First-principles data

Compound  Space group  Case  Functional  Remark  Result
glassy Ga₂O₃  -  O atom (bonded to 3 Ga; 3.58 Å from the defect) at an O vacancy (charge +2; the missing O was bonded to 3 Ga; nearest metals Ga at 1.7 Å, Ga at 2.0 Å, Ga at 2.0 Å, Ga at 3.0 Å and Ga at 3.5 Å)  r²SCAN  not checked against measurements; a learned potential made the glass; includes a lasting rearrangement of the glass; without the cell's charged background, about 0.2 eV higher per unit of positive charge; with the core hole its sign may differ  initial-state O 1s binding-energy shift (relative to its element's mean in the defect-free film) 0.67 eV; initial-state O 1s binding-energy shift (relative to the same atom without the defect) 0.72 eV
amorphous In-Ga-Zn oxide (In:Ga:Zn = 3:1:2)  -  O atom (bonded to 1 In and 2 Ga; to 1 In and 3 Ga without the defect; 1.79 Å from the defect) at an O vacancy (charge +2; the missing O was bonded to 2 In and 1 Ga; nearest metals Ga at 2.4 Å, In at 2.6 Å, Ga at 3.2 Å, In at 3.3 Å and Zn at 3.4 Å)  HSE06 on r2SCAN geometries  such values missed their lab check; a learned potential made the glass  quadrupole coupling C_Q of ¹⁷O 4.40 MHz
bare Cu(111)  -  Al atom (bonded to 2 C and Cl, and to 3 Cu of the surface) of intact adsorbed AlMe2Cl, coverage 1.14 per nm²  RPBE ΔSCF on r2SCAN+rVV10 geometries  not checked against measurements  core-level Al 2p3/2 binding-energy shift (relative to Al bonded to 2 C and Cl in gaseous AlMe2Cl, after adding the adsorbate-free surface's work function) -3.12 eV
Rh  Fm-3m  interstitial O, under 1 bar of O2, if no compound forms  RPBE on rescaled r2SCAN geometries  the same calculation in r2SCAN missed its lab check on heats of solution  log10 of the solubility in O atoms per host atom (100 °C) -24.4; log10 of the solubility in O atoms per host atom (400 °C) -15.6; log10 of the solubility in O atoms per host atom (800 °C) -11.5
α-cristobalite SiO₂(101) slab bearing 4.9 single silanols (≡Si-OH) per square nanometer of surface  -  gain peak (mostly the O-H stretch of hydrogen-bonded OH bonded to Si; the 3rd highest in wavenumber of 3 such) in the infrared difference spectrum (after less before, reacting groups only, field normal to the surface, 20 cm-1 line width) of the step O-H* + Si(nPr)(OMe)3 → O-Si(nPr)(OMe)2* + MeOH, cell covering 1.6 square nanometres  r2SCAN+rVV10  such values missed their lab check in r2SCAN+rVV10; the product may have lower forms  harmonic wavenumber 3328 cm-1
[In(H₂O)₆]³⁺(aq) + SO₃²⁻(aq) ⇌ [In(SO₃)(H₂O)₅]⁺(aq) + H₂O  -  ligand, in any protonation state: sulfite  ωB97M-V/SMD//B3LYP-D4 with no outer waters  this method missed its lab check; the method's mean absolute error on like measurements is 8.1 log units  log10 of the binding constant at 25 °C 24.5; standard Gibbs energy of reaction at 25 °C -139.7 kJ/mol
ruthenium  P6₃/mmc, hexagonal  free-standing [101̄0] NW (diameter 0.47 nm), 6 atoms/cell, 300 K, I ∥ wire axis  r²SCAN  not checked against measurements; magnetic here, unlike the bulk, perhaps spuriously; another spin state competes; a lower magnetic state may have been missed  ballistic conductance (Fermi level shifted by -0.2 eV) 2.14 G₀; ballistic conductance (Fermi level shifted by -0.1 eV) 2.65 G₀; ballistic conductance (Fermi level shifted by +0.1 eV) 2.02 G₀; ballistic conductance (Fermi level shifted by +0.2 eV) 2.48 G₀
interstitial-type H defect near the boundary of non-crystalline HfO₂ on non-crystalline In₂O₃  -  0.5 Å inside a-HfO₂ from interface 2, coordinated by 1 O (q = +1) or 2 In (q = -1)  r²SCAN  one site in one model; shallow levels aren't counted; its depth differs with its charge  stable charge across the gap of amorphous In2O3 1 e
Cu2O(100) with 5.6 bridging OH per nm² (a model of copper's native oxide)  -  butanal adsorbed, 1.43 nm² cell, gas at 10 Pa  transition-state theory on optB88-vdW//r2SCAN+rVV10  not checked against measurements  log10 of the equilibrium fractional coverage by the intact molecule, ignoring reactions (250 °C) -6.1
Ia-3 In₂O₃ with 9.5×10²⁰ Sn atoms/cm³ occupying 3.12% of the In positions  -  periodic array of neutral dopants, site beside 6 O, at the undoped r2SCAN lattice, a competing form, moved to the site beside 6 O, site symmetry 2  r²SCAN  not checked against measurements  energy relative to the preferred form with site symmetry -3 0.070 eV; mean nearest-neighbor distance of Sn 2.107 Å; shortest nearest-neighbor distance of Sn 2.064 Å; longest nearest-neighbor distance of Sn 2.147 Å; displacement of Sn from the lattice site 0.01 Å
gas-phase dissociative electron attachment e⁻ + AlMe2Ph → AlMePh⁻ + CH3  -  -  r2SCAN-D4//ωB97X-D3(BJ)  not checked against measurements  thermochemical threshold energy at 0 K 2.34 eV
elementary step BHOC(CH₃)(CHC(CH₃)(O))* → BOC(CH₃)(CHC(CH₃)(O))* + H* over the Ni(111) slab  -  -  RPBE//rev-vdW-DF2  -  activation barrier from the adsorbed reactant 0.26 eV
clean Mo(110)  -  reaction C6H13* → C6H12 + H* at a full inhibitor layer of hexanethiol (bound by HexSH → C6H13* + S* + ½ H2; 2.6 per nm²), cell footprint 1.54 nm²  transition-state theory on r2SCAN+rVV10  this method missed its lab check on layers' densities and losses  Arrhenius activation energy of the forward reaction (250 °C) 0.21 eV; log10 of the prefactor of the forward reaction in s⁻¹ (250 °C) 13.4; log10 of the rate constant of the forward reaction in s⁻¹ (250 °C) 11.3; log10 of the reverse rate constant in s⁻¹ (250 °C) 10.8; Arrhenius activation energy of desorption of the gaseous product (250 °C) 1.25 eV; log10 of the prefactor of desorption of the gaseous product in s⁻¹ (250 °C) 18.7
germanium  Fd3̄m, cubic  substitutional Al on the Ge site at the (111) extrinsic stacking fault, 0 charge state, its own carrier present, heavy-doping regime  r2SCAN (VASP)  -  relaxation volume (far from the fault) 2.0 Å³
gas-phase dissociation n-C4H10⁺ → nPr⁺ (rearranged) + CH3  -  parent molecule: butane  ωB97M-V//ωB97X-D3(BJ)  not checked against measurements  dissociation energy at 0 K 0.73 eV
bare a-Al₂O₃  -  tetrakis(ethylmethylamido)hafnium adsorbed, cell footprint 1.11 nm²  transition-state theory on rev-vdW-DF2//r2SCAN+rVV10  this method missed its lab check on desorption; crowded by its periodic images; includes a rearrangement of the surface; one patch of a glass that a learned potential made  Arrhenius activation energy of molecular desorption (250 °C) 3.93 eV; log10 of the rate constant of molecular desorption in s⁻¹ (150 °C) -22.4; log10 of the rate constant of molecular desorption in s⁻¹ (250 °C) -13.5; log10 of the rate constant of molecular desorption in s⁻¹ (350 °C) -7.4; log10 of the rate constant of molecular desorption in s⁻¹ (450 °C) -3.1